Calculated properties

crystal; space group; method; result
Cr1 Mn1 Nb2; No. 123; DFT (r2SCAN); "Im ε_inter at ħω = 3 eV 28; Im ε_inter at ħω = 5 eV 19"
Sn1 Ti1 Zn1; No. 38; DFT (r2SCAN); "unscreened plasma energy of the conduction electrons 3.26 eV; lowest of the three principal unscreened plasma energies 2.69 eV; lowest plasmon energy 15.19 eV; solar energy absorption of an opaque layer 45 %; T_vis of a 10 nm film 23 %; spectral extent of optical hyperbolicity 0.00 eV"